When a surface Ga atom (bonded to 4 N, and to Ga of the adsorbate; 1.1 Å below the adsorbate-free surface's top heavy atom) beside reacted GaMe3 (split into CH3Ga (on Ga and N) and 2 × CH3 (on Ga)) on bare GaN (10-10) substrate (θ = 1.01 nm⁻²) is calculated with r²SCAN ΔSCF on r²SCAN+rVV10 geometries (remark: its lab check passed, but had no case like this; its calibration, in a metal, may not carry over; other products may be lower), the EB(Ga 2p3/2) (adsorbate-free surface E_vac = 0, calibrated to one experimental line) is 1121.71 eV.

When a surface Ga atom (bonded to 4 O, and to N of the adsorbate; 0.2 Å below the adsorbate-free surface's top heavy atom) beside reacted SiMe2(NMe2)2 (split into C4H12NSi (on Ga and O) and C2H6N (on Ga)) on clean (010) surface of β-Ga2O3 (θ = 0.73 nm⁻²) is calculated with HSE06 ΔSCF on r²SCAN+rVV10 geometries (remark: its lab check passed, but had no case like this; the surface is metastable, as it has a lower form; its calibration, in a metal, may not carry over; other products may be lower), the EB(Ga 2p3/2) (adsorbate-free surface E_vac = 0, calibrated to one experimental line) is 1123.28 eV.

We ran HSE06 ΔSCF on r²SCAN+rVV10 geometries on a surface Ga atom (bonded to 3 As, and to N of the adsorbate; 0.2 Å below the adsorbate-free surface's top heavy atom) beside intact adsorbed HfCp(NMe2)3 on bare GaAs (110) substrate (θ = 0.74 nm⁻²) (remark: its lab check passed, but had no case like this; its calibration, in a metal, may not carry over) and found that its EB(Ga 2p3/2) (adsorbate-free surface E_vac = 0, calibrated to one experimental line) is 1121.75 eV.